According to DFT (PBEsol), a neutral Nb interstitial in Nb10Si7 (P-31m) (34-atom cell, Nb-rich) has an E_form of 2.94 eV.